We ran HISS on LuPSeZr (R3m, No. 160) and found that its calculated electronic band gap is 0.00 eV.